First-principles data

Task: estimate the AMSET (on r²SCAN's bands) result for orthorhombic Rb$_2$HfS$_4$ (Pbca).
Answer: electron mobility (μ$_e$) in the PD 1.3 cm2/V·s and photodiode hole mobility μ$_h$ 5.0 cm2/V·s

Q: What does r²SCAN+rVV10 give for the orthorhombic InTa$_2$Se$_4$ (010) surface (Imm2)?
A: The work function Φ is 4.12 eV.